{"formula": "MgZr2N3", "sg": "Immm", "xc": "r2SCAN meta-GGA", "smallest eigenvalue of the plasma frequency tensor [eV]": 4.23, "principal plasma energy ratio ħω_p,mid/ħω_p,max": 0.88, "flat-surface absorptance averaged over the solar spectrum [%]": 49, "luminous transmittance in daylight (200 nm film) [%]": 3, "quasi-static Q_LSPR (−ε_1/ε_2) at 555 nm": 0.00, "optical reflectivity at a wavelength of 555 nm [%]": 15}
{"formula": "CaPb4Se5", "sg": "I4/mmm", "case": "temperature: 600, bands: hse06, carriers: holes, doping: 19", "xc": "strained cells' levels (r²SCAN, without spin-orbit coupling)", "deformation potential constant for holes [eV]": 2.8}
{"formula": "CaHf2N3", "sg": "C2/m", "xc": "r2SCAN meta-GGA", "B_0 [GPa]": 215}
{"formula": "LiAlSiS4", "sg": "Pc", "xc": "r²SCAN+rVV10", "B_0 [GPa]": 36}
{"formula": "AgBe2BTe4", "sg": "I-42m", "xc": "r2SCAN meta-GGA", "theoretical band gap [eV]": 1.7}
{"formula": "NaTlAl2(CN2)4", "sg": "P21212", "xc": "r2SCAN meta-GGA", "V/N [Å^3/atom]": 12}
{"formula": "Y4RhAl12", "sg": "Im-3m", "xc": "linear response in r²SCAN", "λ_e-ph": 0.22}
{"formula": "Ba2Hf7O16", "sg": "R-3", "xc": "r2SCAN meta-GGA", "V/N [Å^3/atom]": 13}
{"formula": "BiScS3", "sg": "Pnma", "case": "gap: own, wavelength: 589, thickness: 500", "xc": "r²SCAN with independent particles and r²SCANh's gap, where absorption reaches 1 per μm", "remark": "by direct transitions alone, 0.38 eV above the indirect gap", "photon energy at which the absorption coefficient reaches 1 μm⁻¹ [eV]": 2.83}
{"formula": "LiAg4", "sg": "I4/m", "xc": "r2SCAN meta-GGA", "V/N [Å^3/atom]": 17}
{"formula": "LiMg2Ga2AlTe5", "sg": "Cmcm", "xc": "r²SCAN+rVV10", "net magnetic moment μ [μB per atom]": 0.0}
{"formula": "SrCa3Sb4S8F4", "sg": "P1", "xc": "r²SCAN+rVV10", "density [g/cm^3]": 4.03, "energy above the convex hull of competing phases [meV/atom]": 1, "atomisation energy per atom [eV atom⁻¹]": 4.36}
{"formula": "Cd3Se2S", "sg": "Cc", "xc": "perturbation theory (r²SCAN)", "ε_inf specified in the AMSET settings": 6.2}
{"formula": "ZnSc8Ti9N18", "sg": "C2/m", "xc": "r2SCAN meta-GGA", "heat of formation [eV atom⁻¹]": -1.9}
{"formula": "HfZr3N4", "sg": "Pm-3m", "case": "spin-orbit: if heavy", "xc": "Eliashberg theory (on r²SCAN's linear response, with PBEsol's spin-orbit correction)", "isotropic Eliashberg T_c [K]": 13.2, "anisotropic Eliashberg Tc with the r2SCAN functional (incl. SOC correction, if any) [K]": 13.9, "λ_e-ph": 0.86, "r2SCAN logarithmically averaged phonon energy ħω_log, with the spin-orbit coupling correction if any [meV]": 27.9, "Sommerfeld constant from r2SCAN with any spin-orbit coupling correction included [mJ/(mol K²)]": 11.11, "r2SCAN London penetration depth λ_L in the clean limit, including any SOC correction [nm]": 30}
{"formula": "CaCuZn4", "sg": "P-6m2", "xc": "DFT (PBEsol)", "B_0 [GPa]": 80}